| Compound | Symmetry | Case | Method | Calculated smallest direct gap [eV] |
|---|---|---|---|---|
| SbS2 | C2/m | sheet, 4 layers | r2SCAN+D4 | 1.277 |